{"compound": "bcc W", "system": "Li on a lattice site, 1 out of 32", "method": "PBEsol", "D(E) averaged from about 0.4 eV below to about 0.4 eV above E_F [states/eV per atom]": 0.441}
{"compound": "6H-BaRuO3", "space_group": "P63/mmc", "system": "Cl-for-O substitution (site 1 of 2), 1 out of 18", "method": "PBEsol", "D(E) averaged from about 0.4 eV below to about 0.4 eV above E_F [states/eV per atom]": 0.665}
{"compound": "BaCaGa2Si2", "space_group": "P63/mmc", "system": "neutral Ga vacancy, 36-atom cell", "method": "r2SCAN-L", "D(E) averaged from about 0.4 eV below to about 0.4 eV above E_F [states/eV per atom]": 0.376}
{"compound": "intermetallic TiAuIn2", "space_group": "P4/mmm", "system": "Cd-for-In substitution, 1 out of 16", "method": "HSEsol", "D(E) averaged from about 0.4 eV below to about 0.4 eV above E_F [states/eV per atom]": 0.448}
{"compound": "MnRe3Al2", "space_group": "Amm2", "method": "HSE06", "D(E) averaged from about 0.4 eV below to about 0.4 eV above E_F [states/eV per atom]": 0.429}
{"compound": "intermetallic Fe2Pd5Au", "space_group": "Pbam", "system": "neutral Pd on the Au site, 32-site supercell", "method": "r2SCAN", "D(E) averaged from about 0.4 eV below to about 0.4 eV above E_F [states/eV per atom]": 0.733, "spin polarization near E_F [%]": -56.27, "net μ_spin per cell [μB]": 34.71, "highest spin moment of any atom [μB]": 3.609}
{"compound": "Sr2InSn", "space_group": "Fm-3m", "system": "neutral Sr vacancy, 32-atom cell", "method": "r2SCAN", "D(E) averaged from about 0.4 eV below to about 0.4 eV above E_F [states/eV per atom]": 0.563}
{"compound": "CaTiNbIr2", "space_group": "I-4m2", "system": "neutral Ca vacancy, 25-atom cell", "method": "PBEsol", "D(E) averaged from about 0.4 eV below to about 0.4 eV above E_F [states/eV per atom]": 0.690}
{"compound": "Ni6Ge2Si", "space_group": "P-62m", "method": "vdW-DF3-opt2", "D(E) averaged from about 0.4 eV below to about 0.4 eV above E_F [states/eV per atom]": 0.433}
{"compound": "zirconium cobalt silicide Zr2CoSi", "space_group": "Pmc21", "method": "PBEsol", "D(E) averaged from about 0.4 eV below to about 0.4 eV above E_F [states/eV per atom]": 0.932}
{"compound": "Pd2Te2SeS", "space_group": "P21", "method": "rVV10", "remark": "doubtful: it relaxed to a cell whose proportions differ from the given one's by over 8%", "D(E) averaged from about 0.4 eV below to about 0.4 eV above E_F [states/eV per atom]": 0.323}
{"compound": "Zr2Pd2Cu2GaAl", "space_group": "P-4m2", "method": "optPBE-vdW", "D(E) averaged from about 0.4 eV below to about 0.4 eV above E_F [states/eV per atom]": 0.418}
{"compound": "yttrium nickel aluminum boride YNi3AlB", "space_group": "P6/mmm", "method": "r2SCAN", "D(E) averaged from about 0.4 eV below to about 0.4 eV above E_F [states/eV per atom]": 0.542}
{"compound": "intermetallic GaAl5", "space_group": "P-3m1", "system": "neutral vacancy on the Ga sublattice, 24-site supercell", "method": "SCAN", "D(E) averaged from about 0.4 eV below to about 0.4 eV above E_F [states/eV per atom]": 0.382}
{"compound": "MgPd7Sb2As2", "space_group": "C2/m", "system": "neutral interstitial B atom, 48-site supercell", "method": "HISS", "D(E) averaged from about 0.4 eV below to about 0.4 eV above E_F [states/eV per atom]": 0.313}
{"compound": "intermetallic Hf5PtZn4", "space_group": "P4/mmm", "method": "PBEsol", "D(E) averaged from about 0.4 eV below to about 0.4 eV above E_F [states/eV per atom]": 0.572}